In4Ga2P5As (P3m1) was studied in r2SCAN meta-GGA, where its hole eff. mass (directional harmonic avg.) equals 0.196 m_e.
SiO2 (P6322) (-0.8% uniaxial strain along [11-20]) was studied in HSE06 hybrid DFT (remark: doubtful), where its hole eff. mass (directional harmonic avg.) equals 1.603 m_e.
Within MGGAC, carbon dioxide (CO2) (P4_2/mnm) (remark: doubtful) is found to have a hole eff. mass (directional harmonic avg.) of 3.135 m_e.
Zn6SSe2Te3 (Pm) (-1.5% biaxial strain in the (001) plane) was studied in DFT (PBEsol), where its hole eff. mass (directional harmonic avg.) equals 0.211 m_e, its energy difference ΔE with respect to the unstrained lattice equals 4.518 meV atom⁻¹ and its mean biaxial stress (tension positive) equals -1.874 GPa.
ordered Mo0.25W0.75Te2 (Imm2) ((010) plane strained biaxially by +1%) was studied in r2SCAN+rVV10 (remark: doubtful), where its hole eff. mass (directional harmonic avg.) equals 1.169 m_e.
Ba4 Cd1 O5 (I4/m) was studied in SCAN+rVV10 (remark: doubtful), where its hole eff. mass (directional harmonic avg.) equals 2.431 m_e.
Within DFT (PBEsol), Cd1 O6 Sr2 U1 (Fm-3m) (remark: doubtful) is found to have a hole eff. mass (directional harmonic avg.) of 1.144 m_e.
As1 Ca1 P1 (Pna2_1) was studied in r2SCAN meta-GGA (remark: doubtful), where its hole eff. mass (directional harmonic avg.) equals 2.895 m_e.